| Formula | Space group | System | Method | Remark | Result |
|---|---|---|---|---|---|
| Cu3Au-type Pt₃Mn | - | (111) slab, 6.8 Å film | r2SCAN | - | work function 5.16 eV |
| RuOs | C2/m | - | PET-MAD-S 1.6 (machine-learned potential) | - | energy of mixing from Os and Ru in the P63/mmc structure 2.216 meV/atom |
| TaNbRu₂ | P4/mmm, tetragonal | (110) slab, 4.3 Å film | PBE | - | work function 4.34 eV |
| NbMo₃S₈ | P6̄m2, hexagonal | neutral H in an interstitial position (Hᵢ), 36-atom cell, from the pure elements | PET-OMAD-S (machine-learned potential) | doubtful: it includes the strain energy of another functional's geometry | defect formation energy 0.82 eV |